Computed values

At the HSE06 hybrid DFT level, the Au_Si–Se_Si complex in Si (charge +2, spin 1/2, about Cs symmetry, nucleus: Au with 3 Si at 2.41 to 2.43 Å and 1 Se at 2.71 Å, part of the defect, 2.41 Å from the atom with the most spin) shows a spin density integrated over the atom's Voronoi cell of 0.177 electrons, an integrated s spin density inside the atomic PAW sphere of -0.004 electrons, a spin-up minus spin-down p occupation in the atom's PAW sphere of 0.090 electrons and an integrated d spin density inside the atomic PAW sphere of 0.027 electrons.
According to HSE06 ΔSCF on r2SCAN+rVV10 geometries, a Si atom (in Cl4Si2; bonded to 2 Cl and Si, and to O of the surface; one of 2 alike) of reacted Si2Cl6 (split into Cl4Si2 (on La and O) and 2 × Cl (on La)) on clean hexagonal La2O3(0001) (areal coverage of 0.83 per square nanometer) (remark: its lab check passed, but had no case like this; other products may be lower; a little less sure, as it converged slowly) has a Si 2p3/2 core-level binding energy (CLBE, from the surface's pre-adsorption vacuum level, aligned to one measured peak) of 106.85 eV.
According to RPBE ΔSCF on r2SCAN+rVV10 geometries, an I atom (in I3Si; bonded to Si, and to Ti of the surface; one of 2 alike) of reacted SiI4 (split into I3Si (on Ti) and I (on Ti)) on pristine TiN(100) (areal coverage of 0.86 per square nanometer) (remark: not checked against measurements; other products may be lower) has a ΔBE(I 3d5/2) vs. I bonded to Si in SiI4(g) (adsorbate-free surface work function Φ added) of -3.58 eV.
According to PBEsol on r2SCAN geometries, Ag migration by the interstitial mechanism in HfB2 [P6/mmm] (remark: not checked against measurements; may not be converged with the cell's size; a lower path may be missing) has a transition-state solution energy of Ag, highest saddle, vs. elemental bulk Ag of 14.45 eV.
According to rev-vdW-DF2, an ordered monolayer of the amine C6H7N (R-NH2 → RNH2*, R = phenyl) on β-Mo2N, clean (001) surface (3.69 molecules per square nanometre, with 2 in the computational cell) (remark: this kind of calculation missed its lab check; r2SCAN+rVV10's magnetism here may be an artefact; such changes were mostly too negative; a ring has leant over, and binds through its carbons) has a work function change upon coating of -1.36 eV.
According to HSE06-D3(BJ)//r2SCAN+rVV10, the etch step (*C)3Si• + CH2F2(g) → (*C)3SiF + CH2F(g) (the dangling bond taking F from CH2F2) on H-terminated 4H-SiC(0001) (one H per surface Si atom) (A_cell = 0.98 nm²) (remark: this method missed its lab check on barriers; on the hexagonally stacked one of this polytype's two terraces; semilocal DFT tends to lower or remove radicals' barriers) has an activation energy Ea with respect to the adsorbed reactant state of 0.99 eV, a transition state energy ETS referenced to the free reactants of 0.84 eV, an energy barrier for the back reaction from the adsorbed product complex of 2.36 eV and an overall energy barrier (largest increase from any state to a subsequent one, including desorption) of 0.99 eV.
At the optB86b-vdW on r2SCAN geometries level, potassium diffusion via vacancies in NbSi2 [P6_222] (substitutional on the Si site, paired with a Si vacancy, chemical potentials limited by the elemental phases or spontaneous vacancy formation, competing compounds neglected) (remark: the same calculation in r2SCAN missed its lab check; diffusion in real samples may be far faster) shows an activation energy of diffusion with equilibrium vacancies, Nb-rich of 1.92 eV and an activation energy of diffusion with equilibrium vacancies, Si-rich of 2.72 eV.
At the r2SCAN meta-GGA level, the As_N–Be_Ga complex in GaN (lowest-energy structure taken separately for each charge) (remark: not checked against measurements) shows a (0/+1) CTL above the VBM of 0.10 eV, a shift per unit pressure of the (+1/0) defect level measured from the valence band edge, ET − EV of 1 meV/GPa and a ∂(E_CBM − ε(+1/0))/∂P of 34 meV/GPa.
At the r2SCAN meta-GGA level, a Ga atom (bonded to 5 O; 2.38 Å from the defect) (the lower in shift of 2 such) at interstitial H (charge +1; as a hydroxyl; nearest metals Ga at 2.4 Å, Ga at 2.4 Å, Zn at 2.4 Å, Ga at 2.8 Å and Zn at 3.1 Å) in amorphous multicomponent oxide with In, Ga and Zn cations in a mole ratio of 1:4:1 (remark: not checked against measurements; a learned potential made the glass; without the cell's charged background, about 0.2 eV higher per unit of positive charge; with the core hole its sign may differ) shows a Ga 1s BE shift (initial state only) vs. mean Ga BE of the defect-free film of 0.06 eV and an initial-state Ga 1s core-level binding energy shift relative to the same atom in the defect-free structure of 0.14 eV.
At the binary-encounter-Bethe (BEB) theory on G0W0 levels//ωB97X-D3(BJ) level, gaseous W(CO)5 (name: pentacarbonyltungsten) (remark: not checked against measurements) shows a total electron-impact ionization cross section Q_ion(10 eV) of 0.959 Å², a total electron-impact ionization cross section Q_ion(12 eV) of 1.98 Å², a total electron-impact ionization cross section Q_ion(15 eV) of 3.33 Å², a total electron-impact ionization cross section Q_ion(20 eV) of 7.20 Å², a total electron-impact ionization cross section Q_ion(30 eV) of 13.6 Å² and a total electron-impact ionization cross section Q_ion(50 eV) of 19.3 Å².
According to r2SCAN+rVV10, polar orthorhombic (Pca21) Hf0.5Zr0.5O2 ((011) film at -3% biaxial strain, one quasi-random Hf16Zr16O64 cell, uniform polarization reversal with oxygen crossing the cation planes, through Pbcm) (remark: not checked against measurements) has a barrier height for polarization switching of 126.9 meV per formula unit, a Ps along c (ΔP/2) of 65.1 μC/cm2 and an out-of-plane Ps of 47.4 μC/cm2.
At the r2SCAN meta-GGA level, an additional Br atom in a-W2N (in one cell, at the most stable site, with nearby atoms W 2.55, W 2.68, W 2.73, N 2.89, W 2.93, W 2.95, W 3.21 Å away) (remark: a most stable site has a host atom moved to another place, and a lower one may have been missed; a learned potential made the glass) shows an atoms-in-molecules (AIM) net charge on the Br atom of -0.55 e, an approximate partial volume of Br of 20.4 Å3 and a largest shift in a host atom's position (one nitrogen atom) of 2.69 Å.
At the r2SCAN+rVV10 with HSE06 band edges level, Pb on Ge's site in alpha-GeSe [Pnma] shows an only stable charge state q of 0.00 e.
According to RPBE//rev-vdW-DF2, the reaction CH3CH2I* → CH2CH2I* + H* on Mo(110) precovered with 1.7 C6H6 per nm² (1.75 nm² cell) (remark: any barrier to entering the layer is left out; the saddle is mainly another motion than the bond's breaking; a reactant or product has no intact minimum; further bonds break past the saddle) has an energy of the activated complex relative to the reactant in the gas phase of -0.09 eV.
According to ωB97X-D3(BJ), the product complex of the gas-phase protolysis Ir(cod)Cp + N2H4 → Ir(NH2NH)(cod) + CpH (singlet; cod: 1,5-cyclooctadiene) has an Ir–C separation for the bond that undergoes scission in the reaction of 2.14 Å, an Ir-C MBO (bond broken on reaction) of 1.43, a H–N separation for the bond that undergoes scission in the reaction of 4.22 Å, a H-N MBO (bond broken on reaction) of 0.00, a distance between the Ir and N atoms that become bonded in the reaction of 2.05 Å and a Mayer bond order of the Ir–N bond formed in the reaction of 1.29.
According to RPBE on r2SCAN geometries, In interstitial in a-TiN (initial guess: largest voids, structure relaxed, mean across sites) (remark: not checked against measurements; a learned potential made the glass; the glass settled further at some sites) has a solution energy referenced to bulk In of 1.95 eV.
According to optB86b-vdW on r2SCAN geometries, zinc diffusion via vacancies in RuSi [Pm-3m] (Si-site substitutional–vacancy pair, vacancy also on the Si site) (remark: the same calculation in r2SCAN missed its lab check; may not be converged with the cell's size) has a Q at fixed vacancy concentration of 1.99 eV.
According to ωB97M-V//r2SCAN+rVV10, SiMe3Cl adsorbed on Ge(110), with one H on each top Ge atom (molecular adsorption, coverage 0.74 nm⁻²) (remark: not checked against measurements) has an E_slab+ads − E_slab − E_ads,free of -0.37 eV.
According to r2SCAN ΔSCF on r2SCAN+rVV10 geometries, a surface Co atom (bonded to 9 Co, and to Br of the adsorbate; 0.1 Å above the adsorbate-free surface's top heavy atom; one of 6 alike) beside reacted Br2 (split into 2 × Br (on Co)) on pristine cobalt (0001) substrate (areal coverage of 1.19 per square nanometer) (remark: other products may be lower; about the mean of a spin-split line) has a Co 2p3/2 CLS relative to the substrate component of -0.15 eV, an initial-state term of ΔEB(Co 2p3/2) relative to the substrate line of -0.19 eV and a final-state contribution to the Co 2p3/2 core-level shift relative to the substrate peak of 0.04 eV.
At the r2SCAN+rVV10 + harmonic transition-state theory on rescaled rev-vdW-DF2 geometries and vibrations level, inward diffusion of H at the Si-terminated hexagonal MoSi2(10-11) surface (inward hop of the weakest-bound H (9.8 nm⁻², 7/cell) from the most stable site at depth ≤2.15 Å to the most stable site at depth 2.15–4.3 Å, other adatoms remaining on the surface, no tunneling) (remark: not checked against measurements) shows a decadic logarithm of the 200 °C rate coefficient in s⁻¹ of 7.0, a decadic logarithm of the 300 °C rate coefficient in s⁻¹ of 8.1 and a decadic logarithm of the 400 °C rate coefficient in s⁻¹ of 8.8.
At the HSE06 on r2SCAN geometries level, an O atom (bonded to 1 In, 2 Ga and 1 Zn at 1.89 to 2.32 Å) in amorphous multicomponent oxide with In, Ga and Zn cations in a mole ratio of 2:1:3 (quenched, defect-free, sample ID 3) (remark: such values missed their lab check; a learned potential made the glass) shows a ¹⁷O quadrupole coupling constant (C_Q) of -1.94 MHz.
At the LAK on r2SCAN geometries level, a Ga atom (bonded to 5 O; to 4 O without the defect; 3.64 Å from the defect) at an O vacancy (charge +2; the missing O was bonded to 3 Ga; nearest metals Ga at 1.8 Å, Ga at 1.9 Å, Ga at 3.3 Å, Ga at 3.5 Å and Ga at 3.6 Å) in amorphous In-Ga oxide (In:Ga = 1:5) (remark: such values missed their lab check; a learned potential made the glass; includes a lasting rearrangement of the glass) shows a ⁷¹Ga quadrupolar coupling constant C_Q of 11.9 MHz.
At the harmonic transition-state theory on r2SCAN+rVV10//rev-vdW-DF2 level, the elementary step P(CH3)2* → PCH3* + CH3* over Al/Cu-terminated η2-CuAl(001) with lattice axes ordered b < c < a (remark: the same calculation in rev-vdW-DF2 missed its lab check on barriers) shows a log₁₀ of the forward rate constant kf (s⁻¹) at 200 °C of -6.3, a log₁₀ of the forward rate constant kf (s⁻¹) at 300 °C of -2.9, a log₁₀ of the forward rate constant kf (s⁻¹) at 400 °C of -0.4 and a base-10 logarithm of the per-site reverse rate constant in s⁻¹ at 300 °C and unit coverages of -5.5.
At the r2SCAN meta-GGA level, the N_P–Si_Ga complex in GaP (charge -1, Cs symmetry, local vibrational mode: the 8th highest of 8, in a phonon gap) shows a mode KE fraction on one P at 2.43 Å from defect Si (higher of 2 values) of 0.22, a mode KE fraction on one P at 2.43 Å from defect Si (lower of 2 values) of 0.19, a KE(defect Si)/KE(mode) of 0.14, a mode KE fraction on one Ga (2.48 Å from defect Si) of 0.10, a mode KE fraction on one Ga at 1.96 Å from defect N (higher of 2 values) of 0.03 and a mode KE fraction on one Ga at 1.96 Å from defect N (lower of 2 values) of 0.03.